Calculations on Mn$_{9}$Se$_{8}$Br$_{2}$ in P2, no. 3 with r2SCAN+rVV10 yield a largest local moment of 4.24 μ_B, a saturation magnetisation μ_0M_s of 0.00 T and an E(lowest non-FM order) − E(FM) of -134 meV per magnetic atom.
With r2SCAN meta-GGA, we obtain for Fe$_{3}$O$_{4}$ in Imma, no. 74 a formation energy per atom of -1.64 eV per atom. Experiment gives Fe3O4 (Fd-3m) a formation enthalpy of -1118.4 kJ/mol.